Relaxed structures from a DFT study of interstitial Si at the C core of the basal 90° Shockley partial in SiC (P63mc)

They can include metastable forms and reference structures, such as a clean host or a free molecule. Learned potentials proposed many of the starting structures, and made any amorphous part.

The defect in the dipole's cell (C448Si449, charge +2, net moment 2 μB), relaxed in r2SCAN:
897
Lattice="19.5304 -20.1947 -1.4829 17.7455 20.1947 1.5496 0 0 12.3107" pbc="T T T"
C 6.914 -2.989 -0.059
Si 5.189 -2.328 -0.066
C 19.084 -17.98 -0.001
Si 20.89 -17.359 0.009
C 20.988 -15.47 0.014
C 15.689 -15.423 -0.002
Si 22.786 -14.855 0.021
Si 17.465 -14.802 0.008
C 22.825 -12.95 0.034
C 17.503 -12.911 0.022
Si 15.742 -12.269 0.018
Si 21.05 -12.304 0.031
Si 26.402 -12.339 0.048
C 10.433 -10.393 0.019
C 15.741 -10.391 0.03
C 21.06 -10.409 0.042
Si 13.968 -9.763 0.026
Si 19.28 -9.769 0.039
C 8.647 -7.92 0.004
C 13.945 -7.884 0.036
Si 10.416 -7.31 0.023
Si 15.705 -7.253 0.045
C 10.398 -5.445 0.031
C 31.793 -5.326 0.035
Si 6.894 -4.855 -0.021
Si 12.137 -4.777 0.048
Si 28.171 -4.593 0.037
C 33.699 -2.82 0.012
C 28.16 -2.612 0.004
Si 31.938 -2.158 -0.008
C 26.405 -10.421 0.052
Si 24.625 -9.771 0.051
C 19.259 -7.873 0.051
C 24.618 -7.852 0.062
C 29.968 -7.838 0.052
Si 21.03 -7.244 0.059
Si 26.398 -7.198 0.064
C 15.656 -5.37 0.061
C 20.979 -5.351 0.074
C 26.381 -5.273 0.076
Si 17.407 -4.73 0.069
Si 22.746 -4.707 0.084
C 12.076 -2.887 0.067
C 17.303 -2.836 0.086
C 22.638 -2.809 0.11
Si 10.315 -2.296 0.06
Si 15.511 -2.216 0.086
Si 20.814 -2.194 0.099
Si 26.228 -2.088 0.123
C 10.155 -0.401 0.105
C 15.315 -0.329 0.109
C 20.609 -0.308 0.116
Si 13.502 0.29 0.129
Si 18.808 0.322 0.101
Si 24.058 0.368 0.176
C 25.846 -0.228 0.285
C 29.601 -0.202 1.313
C 7.687 -0.581 1.373
Si 4.645 0.259 1.442
Si 31.383 0.389 1.438
Si 18.233 -17.334 1.537
C 18.328 -15.446 1.547
Si 14.836 -14.767 1.537
Si 7.765 -7.328 1.541
C 7.765 -5.465 1.527
C 4.361 -2.904 1.508
C 30.972 -2.768 1.541
Si 7.757 -2.401 1.495
Si 2.636 -2.24 1.502
Si 29.191 -2.064 1.505
C 2.817 -0.342 1.479
C 34.803 -0.299 1.531
C 4.96 2.139 1.471
C 31.579 2.276 1.51
Si 6.837 2.723 1.476
Si 33.353 2.886 1.528
Si 28.17 3.036 1.523
C 6.851 4.638 1.503
C 28.187 4.881 1.543
Si 29.955 5.467 1.543
C 8.653 7.205 1.55
C 12.214 9.775 1.55
Si 10.435 10.427 1.543
C 15.786 12.302 1.537
C 21.089 12.275 1.544
Si 17.567 12.916 1.537
Si 22.86 12.878 1.547
Si 12.233 12.964 1.532
C 22.874 14.749 1.532
C 17.605 14.807 1.525
Si 19.388 15.419 1.53
Si 14.074 15.474 1.516
C 19.47 17.313 1.523
Si 17.731 17.972 1.512
Si 20.115 -14.823 1.555
C 25.502 -12.974 1.582
C 14.86 -12.886 1.554
C 20.158 -12.927 1.568
Si 13.097 -12.255 1.551
Si 18.389 -12.287 1.564
Si 23.724 -12.321 1.578
C 13.09 -10.388 1.562
C 18.395 -10.4 1.575
C 23.732 -10.414 1.587
Si 11.316 -9.779 1.557
Si 16.62 -9.763 1.571
Si 21.95 -9.773 1.585
Si 27.295 -9.769 1.595
C 11.299 -7.912 1.56
C 16.596 -7.874 1.582
C 21.934 -7.868 1.596
C 27.294 -7.839 1.6
Si 13.056 -7.274 1.573
Si 18.361 -7.248 1.591
Si 23.711 -7.229 1.602
Si 29.074 -7.188 1.59
C 13.017 -5.397 1.586
C 18.308 -5.36 1.606
C 23.671 -5.326 1.618
C 29.081 -5.251 1.578
Si 9.522 -4.844 1.564
Si 14.759 -4.743 1.599
Si 20.067 -4.723 1.615
Si 25.446 -4.663 1.623
Si 30.906 -4.672 1.57
C 9.508 -2.972 1.584
C 14.662 -2.849 1.618
C 19.957 -2.827 1.635
Si 12.875 -2.245 1.624
Si 18.152 -2.204 1.627
Si 34.617 -2.196 1.553
C 17.963 -0.317 1.639
Si 16.155 0.312 1.641
Si 36.595 0.325 1.562
C 10.566 2.122 1.62
C 15.982 2.205 1.617
C 21.276 2.228 1.627
C 26.437 2.398 1.625
Si 12.365 2.785 1.616
Si 17.74 2.839 1.615
Si 23.005 2.883 1.629
C 12.278 4.683 1.583
C 17.647 4.727 1.596
C 22.943 4.765 1.602
Si 8.659 5.279 1.554
Si 14.06 5.338 1.586
Si 19.407 5.367 1.596
Si 24.679 5.443 1.59
C 14.015 7.242 1.569
C 19.358 7.258 1.578
C 24.658 7.312 1.576
C 29.96 7.334 1.56
Si 12.226 7.866 1.563
Si 17.576 7.878 1.573
Si 22.882 7.902 1.576
Si 28.188 7.942 1.561
C 17.555 9.766 1.558
C 22.864 9.774 1.563
Si 15.779 10.402 1.552
Si 21.091 10.392 1.559
Si 26.403 10.405 1.563
C 25.358 -2.758 1.657
Si 23.499 -2.168 1.653
C 12.611 -0.363 1.688
C 23.24 -0.285 1.701
Si 10.747 0.227 1.74
Si 21.444 0.337 1.659
Si 26.617 0.553 1.847
Si 28.806 0.562 2.789
Si 7.253 0.221 2.922
C 6.947 -3.007 3.046
Si 5.262 -2.279 3.041
C 5.439 -0.379 3.01
C 32.168 -0.265 3.009
Si 2.006 0.302 3.029
C 7.67 2.091 3.029
C 2.235 2.192 3.023
C 29.009 2.399 3.042
Si 4.065 2.797 3.025
Si 30.765 2.957 3.048
C 4.141 4.693 3.039
Si 5.949 5.304 3.049
C 19.09 -17.978 3.073
Si 20.898 -17.358 3.082
C 20.99 -15.467 3.093
C 15.687 -15.42 3.076
Si 22.789 -14.853 3.102
Si 17.464 -14.8 3.085
C 17.503 -12.909 3.1
C 22.826 -12.947 3.115
Si 15.741 -12.269 3.096
Si 21.051 -12.303 3.11
Si 26.4 -12.34 3.13
C 10.435 -10.395 3.095
C 15.74 -10.391 3.107
C 21.06 -10.408 3.12
C 26.404 -10.421 3.133
Si 13.968 -9.764 3.102
Si 19.28 -9.769 3.117
Si 24.624 -9.771 3.13
C 8.647 -7.93 3.083
C 13.944 -7.885 3.11
C 19.259 -7.873 3.128
C 24.617 -7.852 3.14
C 29.967 -7.838 3.13
Si 10.415 -7.321 3.096
Si 15.703 -7.253 3.121
Si 21.03 -7.244 3.136
Si 26.397 -7.2 3.142
C 10.396 -5.462 3.102
C 15.653 -5.37 3.135
C 31.791 -5.324 3.113
Si 6.904 -4.863 3.068
Si 12.134 -4.792 3.128
Si 17.405 -4.73 3.145
Si 28.169 -4.599 3.113
C 33.689 -2.818 3.093
C 28.155 -2.619 3.079
Si 31.926 -2.16 3.071
Si 33.979 0.351 3.059
C 34.186 2.239 3.071
Si 9.568 2.677 3.126
Si 15.065 2.822 3.149
C 9.548 4.613 3.106
C 14.971 4.712 3.128
C 20.304 4.739 3.139
C 25.562 4.84 3.132
C 30.815 4.826 3.078
Si 11.348 5.293 3.114
Si 16.742 5.355 3.129
Si 22.052 5.388 3.136
Si 27.313 5.482 3.091
C 11.327 7.215 3.099
C 16.691 7.251 3.113
C 22.013 7.272 3.118
C 27.307 7.34 3.099
Si 9.546 7.855 3.09
Si 14.904 7.872 3.107
Si 20.235 7.883 3.114
Si 25.532 7.928 3.11
C 9.543 9.775 3.082
C 14.888 9.769 3.092
C 20.212 9.764 3.1
C 25.519 9.789 3.103
Si 13.109 10.412 3.087
Si 18.44 10.397 3.094
Si 23.744 10.394 3.101
C 13.117 12.322 3.074
C 18.445 12.29 3.079
C 23.739 12.267 3.088
Si 14.907 12.935 3.073
Si 20.219 12.902 3.081
C 14.947 14.832 3.06
C 20.254 14.788 3.069
Si 16.742 15.449 3.063
Si 22.03 15.395 3.072
C 16.837 17.347 3.053
C 20.98 -5.351 3.151
C 26.38 -5.275 3.153
Si 22.747 -4.707 3.162
C 12.067 -2.906 3.153
C 17.298 -2.836 3.161
C 22.641 -2.809 3.189
Si 10.292 -2.366 3.177
Si 15.503 -2.215 3.158
Si 20.816 -2.195 3.176
Si 26.23 -2.1 3.196
C 15.295 -0.329 3.178
C 20.617 -0.308 3.194
Si 13.466 0.283 3.206
Si 18.815 0.322 3.173
Si 24.051 0.373 3.247
C 13.293 2.176 3.156
C 18.644 2.214 3.155
C 23.886 2.262 3.176
Si 20.388 2.854 3.16
Si 25.58 2.983 3.155
C 25.853 -0.23 3.35
C 9.87 -0.537 3.421
C 8.244 -0.553 4.229
C 29.505 -0.196 4.404
Si 7.864 -2.388 4.536
Si 31.368 0.408 4.528
Si 18.233 -17.333 4.607
C 18.328 -15.445 4.623
Si 14.836 -14.767 4.617
Si 20.115 -14.823 4.632
C 14.86 -12.887 4.632
C 20.158 -12.926 4.646
Si 13.097 -12.256 4.63
Si 18.389 -12.287 4.642
C 13.091 -10.389 4.639
Si 11.317 -9.783 4.635
Si 16.62 -9.763 4.648
C 11.3 -7.917 4.637
Si 7.765 -7.34 4.622
Si 13.057 -7.282 4.65
C 7.771 -5.485 4.61
Si 30.902 -4.671 4.647
C 4.386 -2.891 4.585
C 30.96 -2.76 4.619
Si 2.659 -2.233 4.579
Si 34.624 -2.193 4.624
Si 29.169 -2.081 4.589
C 2.855 -0.336 4.569
C 34.826 -0.297 4.592
Si 4.67 0.276 4.57
Si 36.63 0.326 4.614
C 4.933 2.162 4.572
C 31.567 2.284 4.59
Si 6.784 2.765 4.566
Si 33.351 2.891 4.607
Si 28.178 3.03 4.599
C 6.835 4.662 4.596
C 28.188 4.873 4.622
Si 8.648 5.277 4.632
Si 29.955 5.465 4.621
C 8.651 7.205 4.628
C 14.012 7.239 4.646
C 29.961 7.332 4.638
Si 12.222 7.861 4.637
Si 17.577 7.879 4.649
Si 28.189 7.941 4.638
C 12.213 9.772 4.625
C 17.556 9.768 4.635
C 22.864 9.771 4.641
Si 10.434 10.426 4.62
Si 15.781 10.403 4.628
Si 21.092 10.392 4.636
Si 26.403 10.4 4.641
C 15.79 12.304 4.614
C 21.091 12.276 4.622
Si 17.572 12.921 4.615
Si 22.861 12.879 4.625
Si 12.232 12.965 4.61
C 17.615 14.813 4.602
C 22.881 14.751 4.613
Si 19.4 15.434 4.605
Si 14.071 15.475 4.594
C 19.498 17.332 4.594
Si 17.756 17.981 4.584
C 17.941 19.878 4.568
C 25.503 -12.977 4.67
Si 23.724 -12.322 4.66
C 18.395 -10.4 4.652
C 23.733 -10.415 4.666
Si 21.95 -9.773 4.663
Si 27.295 -9.769 4.674
C 16.595 -7.874 4.658
C 21.935 -7.868 4.673
C 27.293 -7.839 4.678
Si 18.361 -7.249 4.667
Si 23.711 -7.229 4.68
Si 29.073 -7.19 4.667
C 13.021 -5.409 4.662
C 18.308 -5.361 4.681
C 23.672 -5.326 4.696
C 29.079 -5.252 4.655
Si 9.535 -4.896 4.657
Si 14.761 -4.747 4.675
Si 20.068 -4.724 4.691
Si 25.448 -4.664 4.702
C 9.548 -3.064 4.7
C 14.667 -2.854 4.693
C 19.959 -2.829 4.71
C 25.366 -2.756 4.738
Si 12.882 -2.253 4.7
Si 18.155 -2.206 4.699
Si 23.505 -2.17 4.733
C 17.974 -0.319 4.705
Si 16.172 0.311 4.698
Si 21.451 0.337 4.738
C 10.549 2.089 4.684
C 15.989 2.204 4.684
C 21.281 2.228 4.705
C 26.447 2.387 4.703
Si 12.35 2.774 4.68
Si 17.744 2.84 4.688
Si 23.009 2.884 4.708
C 12.269 4.674 4.657
C 17.649 4.728 4.671
C 22.944 4.765 4.68
Si 14.054 5.334 4.66
Si 19.408 5.367 4.672
Si 24.681 5.442 4.669
C 19.359 7.258 4.655
C 24.659 7.311 4.653
Si 22.883 7.901 4.654
C 12.612 -0.368 4.76
C 23.259 -0.284 4.783
Si 10.727 0.19 4.866
Si 26.565 0.558 4.889
Si 7.51 0.214 5.904
Si 28.884 0.573 5.96
C 19.084 -17.979 6.146
Si 6.925 -4.841 6.136
C 6.996 -2.962 6.099
Si 5.303 -2.267 6.105
Si 31.929 -2.158 6.145
C 5.602 -0.375 6.077
C 32.181 -0.264 6.068
Si 2.004 0.305 6.091
Si 33.986 0.351 6.115
C 7.722 2.096 6.075
C 2.235 2.195 6.107
C 34.188 2.239 6.143
C 29 2.401 6.134
Si 4.066 2.801 6.114
Si 30.77 2.96 6.14
C 4.141 4.694 6.13
Si 5.951 5.298 6.144
C 13.118 12.323 6.149
Si 14.909 12.937 6.149
C 14.949 14.834 6.135
C 20.263 14.795 6.145
Si 22.041 15.409 6.148
Si 16.746 15.453 6.136
C 16.844 17.352 6.12
Si 20.89 -17.357 6.153
C 20.987 -15.468 6.173
C 15.689 -15.421 6.154
Si 22.786 -14.855 6.182
Si 17.465 -14.801 6.163
C 22.825 -12.95 6.196
C 17.503 -12.91 6.177
Si 15.742 -12.27 6.174
Si 21.05 -12.303 6.189
Si 26.402 -12.34 6.21
C 10.436 -10.395 6.174
C 15.741 -10.392 6.184
C 21.06 -10.408 6.198
C 26.405 -10.421 6.212
Si 13.968 -9.766 6.181
Si 19.28 -9.769 6.195
Si 24.625 -9.772 6.208
C 8.649 -7.934 6.165
C 13.944 -7.887 6.19
C 19.258 -7.873 6.205
C 24.618 -7.852 6.218
C 29.967 -7.837 6.207
Si 10.421 -7.335 6.182
Si 15.704 -7.256 6.198
Si 21.031 -7.245 6.214
Si 26.398 -7.2 6.22
C 10.411 -5.484 6.196
C 15.657 -5.373 6.211
C 20.98 -5.351 6.228
C 26.382 -5.275 6.232
C 31.791 -5.324 6.188
Si 12.15 -4.81 6.208
Si 17.409 -4.732 6.221
Si 22.747 -4.707 6.239
Si 28.173 -4.603 6.195
C 12.108 -2.931 6.236
C 17.309 -2.839 6.235
C 33.69 -2.818 6.162
C 28.164 -2.627 6.165
Si 15.52 -2.219 6.228
C 15.343 -0.331 6.231
Si 13.545 0.288 6.235
Si 18.817 0.321 6.247
C 13.314 2.181 6.212
C 18.645 2.214 6.231
Si 9.604 2.7 6.186
Si 15.078 2.828 6.216
Si 20.389 2.853 6.237
C 9.56 4.625 6.18
C 14.977 4.717 6.201
C 20.305 4.738 6.215
C 25.565 4.837 6.208
C 30.812 4.826 6.159
Si 11.357 5.302 6.189
Si 16.746 5.358 6.204
Si 22.053 5.387 6.215
Si 27.314 5.482 6.171
C 11.33 7.22 6.178
C 16.694 7.254 6.189
C 22.014 7.271 6.196
C 27.308 7.34 6.176
Si 9.547 7.855 6.166
Si 14.906 7.875 6.181
Si 20.236 7.884 6.192
Si 25.532 7.927 6.188
C 9.543 9.775 6.159
C 14.889 9.771 6.167
C 20.214 9.766 6.178
C 25.52 9.787 6.182
Si 13.11 10.412 6.161
Si 18.442 10.399 6.171
Si 23.743 10.391 6.179
C 18.449 12.293 6.156
C 23.738 12.263 6.166
Si 20.224 12.908 6.158
C 22.642 -2.81 6.265
Si 10.347 -2.406 6.258
Si 20.817 -2.196 6.252
Si 26.251 -2.106 6.279
C 20.619 -0.31 6.268
Si 24.077 0.383 6.328
C 23.893 2.263 6.254
Si 25.588 2.981 6.254
C 25.941 -0.222 6.44
C 9.998 -0.574 6.513
C 8.469 -0.545 7.252
C 29.599 -0.203 7.49
C 4.377 -2.895 7.633
Si 7.895 -2.36 7.607
Si 2.649 -2.237 7.636
C 2.856 -0.34 7.616
Si 4.711 0.265 7.637
Si 31.398 0.394 7.608
Si 6.858 2.693 7.649
C 17.94 19.879 7.634
Si 18.233 -17.338 7.686
C 18.328 -15.449 7.701
Si 14.838 -14.767 7.695
Si 20.112 -14.824 7.711
C 25.505 -12.991 7.745
C 14.862 -12.887 7.71
C 20.156 -12.928 7.724
Si 13.099 -12.256 7.708
Si 18.389 -12.288 7.72
Si 23.725 -12.326 7.737
C 13.093 -10.39 7.718
C 18.395 -10.4 7.73
C 23.735 -10.418 7.744
Si 11.319 -9.784 7.717
Si 16.62 -9.763 7.727
Si 21.951 -9.774 7.74
C 11.304 -7.92 7.724
C 16.595 -7.875 7.737
Si 7.765 -7.331 7.698
Si 13.061 -7.283 7.733
Si 18.362 -7.249 7.745
Si 29.075 -7.189 7.747
C 7.773 -5.469 7.687
C 13.03 -5.409 7.747
C 29.083 -5.252 7.736
Si 9.544 -4.892 7.74
Si 30.908 -4.673 7.726
C 30.974 -2.767 7.698
Si 34.618 -2.195 7.695
Si 29.193 -2.074 7.669
C 34.809 -0.298 7.655
Si 36.598 0.327 7.666
C 4.977 2.14 7.655
C 10.622 2.116 7.725
C 31.577 2.279 7.668
Si 12.397 2.803 7.741
Si 33.355 2.888 7.685
Si 28.169 3.039 7.701
C 6.86 4.62 7.683
C 12.293 4.694 7.731
C 17.65 4.728 7.747
C 28.188 4.881 7.702
Si 8.662 5.28 7.707
Si 14.07 5.346 7.735
Si 19.409 5.368 7.749
Si 24.681 5.441 7.748
Si 29.956 5.467 7.704
C 8.653 7.206 7.705
C 14.019 7.248 7.722
C 19.36 7.259 7.732
C 24.659 7.31 7.73
C 29.962 7.334 7.716
Si 12.229 7.869 7.712
Si 17.578 7.88 7.726
Si 22.883 7.9 7.732
Si 28.19 7.941 7.717
C 12.215 9.777 7.701
C 17.557 9.769 7.711
C 22.864 9.771 7.72
Si 10.435 10.427 7.697
Si 15.781 10.405 7.704
Si 21.094 10.395 7.714
Si 26.403 10.397 7.722
C 15.79 12.305 7.69
C 21.096 12.28 7.699
Si 17.572 12.921 7.691
Si 22.868 12.886 7.7
Si 12.232 12.965 7.685
C 17.615 14.813 7.676
C 22.896 14.764 7.687
Si 19.4 15.435 7.677
Si 14.071 15.475 7.668
C 19.496 17.331 7.659
Si 17.756 17.981 7.653
Si 27.296 -9.767 7.752
C 21.935 -7.868 7.751
C 27.294 -7.838 7.756
Si 23.711 -7.228 7.758
C 18.309 -5.361 7.759
C 23.673 -5.325 7.774
Si 14.773 -4.751 7.754
Si 20.069 -4.724 7.769
Si 25.448 -4.662 7.78
C 9.563 -3.063 7.779
C 14.697 -2.861 7.77
C 19.962 -2.829 7.787
C 25.366 -2.754 7.811
Si 12.929 -2.257 7.767
Si 18.159 -2.207 7.777
Si 23.507 -2.171 7.807
C 12.782 -0.366 7.78
C 17.979 -0.32 7.783
Si 11.014 0.223 7.822
Si 16.181 0.311 7.774
Si 21.454 0.337 7.809
C 15.99 2.205 7.76
C 21.279 2.227 7.781
C 26.442 2.395 7.795
Si 17.746 2.841 7.764
Si 23.009 2.882 7.79
C 22.944 4.764 7.757
C 23.269 -0.285 7.851
Si 26.644 0.557 8.055
Si 8.533 0.197 9.031
Si 28.831 0.561 9
Si 1.905 0.294 9.108
C 19.087 -17.986 9.225
Si 20.888 -17.365 9.234
C 20.987 -15.474 9.247
C 15.69 -15.423 9.232
Si 17.465 -14.803 9.241
C 8.65 -7.926 9.241
Si 6.911 -4.821 9.202
C 6.954 -2.915 9.16
C 33.698 -2.82 9.242
C 28.163 -2.612 9.24
Si 5.199 -2.319 9.199
Si 31.938 -2.159 9.226
C 32.203 -0.268 9.152
Si 33.996 0.347 9.198
C 7.903 2.049 9.161
C 2.23 2.177 9.177
C 34.192 2.236 9.222
C 29.015 2.405 9.21
Si 4.074 2.784 9.166
Si 30.77 2.957 9.217
C 4.145 4.677 9.206
C 30.817 4.827 9.237
Si 5.958 5.279 9.21
Si 9.551 7.857 9.242
C 9.545 9.776 9.237
C 14.89 9.774 9.245
Si 13.111 10.414 9.239
Si 18.441 10.398 9.248
C 13.118 12.324 9.226
C 18.448 12.292 9.233
C 23.74 12.268 9.243
Si 14.907 12.936 9.225
Si 20.223 12.906 9.233
C 14.947 14.832 9.21
C 20.261 14.792 9.217
Si 16.742 15.449 9.209
Si 22.038 15.404 9.213
C 16.836 17.347 9.186
Si 22.784 -14.859 9.255
C 22.823 -12.953 9.269
C 17.503 -12.911 9.255
Si 15.742 -12.27 9.252
Si 21.05 -12.304 9.265
Si 26.402 -12.34 9.283
C 10.435 -10.394 9.254
C 15.741 -10.391 9.263
C 21.06 -10.409 9.276
C 26.406 -10.422 9.287
Si 13.969 -9.765 9.261
Si 19.28 -9.769 9.272
Si 24.626 -9.771 9.285
C 13.947 -7.886 9.271
C 19.259 -7.873 9.283
C 24.618 -7.852 9.295
C 29.968 -7.837 9.286
Si 10.423 -7.325 9.263
Si 15.706 -7.255 9.278
Si 21.031 -7.245 9.291
Si 26.398 -7.197 9.298
C 10.414 -5.47 9.278
C 15.66 -5.373 9.293
C 20.98 -5.351 9.307
C 26.382 -5.272 9.31
C 31.793 -5.326 9.267
Si 12.149 -4.79 9.284
Si 17.411 -4.732 9.301
Si 22.747 -4.706 9.317
Si 28.172 -4.594 9.272
C 12.109 -2.901 9.304
C 17.314 -2.839 9.316
C 22.642 -2.808 9.341
Si 10.358 -2.315 9.292
Si 15.528 -2.219 9.313
Si 20.817 -2.195 9.33
C 5.202 -0.434 9.289
C 10.265 -0.412 9.347
C 15.358 -0.331 9.322
C 20.619 -0.309 9.344
Si 13.572 0.294 9.327
Si 18.813 0.321 9.327
C 13.322 2.187 9.294
C 18.641 2.213 9.31
C 23.885 2.26 9.334
Si 9.711 2.764 9.255
Si 15.086 2.831 9.296
Si 20.387 2.852 9.315
Si 25.579 2.983 9.329
C 9.599 4.659 9.252
C 14.983 4.721 9.28
C 20.303 4.738 9.293
C 25.56 4.842 9.288
Si 11.386 5.326 9.265
Si 16.75 5.359 9.282
Si 22.052 5.387 9.293
Si 27.311 5.484 9.251
C 11.341 7.234 9.255
C 16.696 7.255 9.266
C 22.014 7.272 9.274
C 27.306 7.343 9.255
Si 14.91 7.879 9.259
Si 20.236 7.885 9.269
Si 25.531 7.928 9.267
C 20.214 9.767 9.255
C 25.519 9.788 9.262
Si 23.744 10.394 9.256
Si 26.231 -2.088 9.36
Si 24.067 0.369 9.417
C 25.855 -0.228 9.527
C 7.901 -0.539 10.631
C 29.608 -0.199 10.555
C 4.312 -2.945 10.723
Si 7.805 -2.405 10.732
Si 2.573 -2.294 10.724
Si 29.195 -2.061 10.743
C 2.518 -0.398 10.711
C 34.82 -0.301 10.745
Si 6.277 -0.003 10.678
Si 4.143 0.261 10.707
Si 31.392 0.388 10.679
C 4.933 2.059 10.719
C 31.582 2.276 10.745
Si 6.966 2.684 10.723
C 6.866 4.599 10.747
Si 19.39 15.421 10.747
Si 14.074 15.474 10.747
C 19.474 17.315 10.717
Si 17.735 17.973 10.718
C 17.878 19.872 10.68
Si 18.234 -17.339 10.767
C 18.329 -15.45 10.778
Si 14.837 -14.768 10.771
Si 20.113 -14.826 10.787
C 25.504 -12.987 10.813
C 14.861 -12.887 10.787
C 20.157 -12.929 10.8
Si 13.098 -12.255 10.785
Si 18.389 -12.288 10.797
Si 23.725 -12.325 10.809
C 13.092 -10.389 10.796
C 18.395 -10.401 10.808
C 23.734 -10.417 10.82
Si 11.318 -9.78 10.795
Si 16.621 -9.763 10.805
Si 21.951 -9.774 10.818
Si 27.296 -9.767 10.828
C 11.303 -7.914 10.802
C 16.596 -7.874 10.816
C 21.935 -7.868 10.829
C 27.295 -7.837 10.833
Si 7.767 -7.318 10.77
Si 13.059 -7.275 10.81
Si 18.362 -7.248 10.824
Si 23.711 -7.228 10.836
Si 29.075 -7.187 10.823
C 7.77 -5.448 10.755
C 13.025 -5.398 10.824
C 18.309 -5.36 10.839
C 29.082 -5.249 10.812
Si 9.536 -4.844 10.8
Si 14.769 -4.746 10.833
Si 20.068 -4.723 10.848
Si 30.908 -4.671 10.804
C 9.535 -2.973 10.816
C 30.976 -2.767 10.775
Si 12.916 -2.243 10.849
Si 34.622 -2.197 10.778
Si 36.609 0.319 10.765
C 10.637 2.153 10.822
C 15.984 2.205 10.847
Si 12.409 2.813 10.832
Si 17.742 2.84 10.847
Si 33.355 2.885 10.763
Si 28.171 3.035 10.767
C 12.302 4.703 10.812
C 17.649 4.728 10.827
C 22.942 4.765 10.835
C 28.187 4.881 10.778
Si 8.679 5.282 10.784
Si 14.076 5.351 10.815
Si 19.408 5.367 10.828
Si 24.678 5.444 10.825
Si 29.955 5.466 10.779
C 8.654 7.205 10.781
C 14.023 7.251 10.8
C 19.359 7.258 10.81
C 24.657 7.313 10.809
C 29.961 7.334 10.794
Si 12.233 7.874 10.793
Si 17.578 7.879 10.805
Si 22.882 7.902 10.81
Si 28.189 7.942 10.796
C 12.217 9.78 10.78
C 17.555 9.767 10.789
C 22.864 9.774 10.797
Si 10.436 10.428 10.776
Si 15.78 10.403 10.783
Si 21.093 10.396 10.792
Si 26.403 10.402 10.799
C 15.787 12.303 10.768
C 21.094 12.281 10.777
Si 17.568 12.917 10.768
Si 22.867 12.888 10.776
Si 12.233 12.964 10.765
C 17.607 14.808 10.752
C 22.888 14.767 10.761
C 23.671 -5.326 10.851
Si 25.447 -4.661 10.858
C 14.688 -2.855 10.85
C 19.96 -2.828 10.867
C 25.359 -2.757 10.892
Si 18.156 -2.206 10.86
Si 23.5 -2.167 10.887
C 12.752 -0.354 10.873
C 17.972 -0.318 10.87
C 23.239 -0.285 10.935
Si 10.978 0.263 10.886
Si 16.169 0.312 10.871
Si 21.444 0.336 10.893
C 21.274 2.227 10.86
C 26.439 2.394 10.865
Si 23.004 2.881 10.866
Si 26.628 0.549 11.109
C 5.208 -0.439 12.108
Si 28.822 0.555 12.051
C 32.204 -0.268 12.231
Si 8.399 0.213 12.257
Si 1.884 0.295 12.304
Si 33.995 0.346 12.282
C 7.889 2.083 12.276
C 2.224 2.178 12.255
C 34.193 2.235 12.302
C 29.011 2.4 12.282
Si 4.067 2.787 12.274
Si 9.69 2.771 12.347
Si 30.767 2.953 12.288
C 4.143 4.68 12.269
C 9.595 4.663 12.335
C 30.816 4.825 12.313
Si 5.955 5.286 12.284
Si 11.382 5.325 12.346
Si 27.31 5.484 12.325
C 11.34 7.233 12.332
C 16.694 7.253 12.346
C 27.305 7.343 12.333
Si 9.55 7.856 12.323
Si 14.908 7.876 12.34
Si 20.235 7.884 12.347
Si 25.531 7.93 12.344
C 9.544 9.775 12.314
C 14.889 9.772 12.325
C 20.212 9.766 12.332
C 25.519 9.791 12.338
Si 13.111 10.413 12.32
Si 18.438 10.395 12.327
Si 23.744 10.398 12.333
C 13.118 12.323 12.306
C 18.441 12.287 12.311
C 23.741 12.274 12.32
Si 14.907 12.935 12.305
Si 20.213 12.898 12.312
C 14.948 14.831 12.29
C 20.24 14.779 12.297
Si 16.744 15.448 12.29
Si 22.012 15.375 12.297
C 16.842 17.348 12.272
C 13.302 2.184 12.393
C 18.639 2.214 12.391
C 23.883 2.26 12.41
Si 15.073 2.826 12.385
Si 20.385 2.853 12.394
Si 25.577 2.982 12.396
C 14.976 4.717 12.362
C 20.302 4.738 12.372
C 25.559 4.842 12.364
Si 16.746 5.357 12.363
Si 22.051 5.387 12.37
C 22.013 7.272 12.351
C 17.864 19.872 13.822
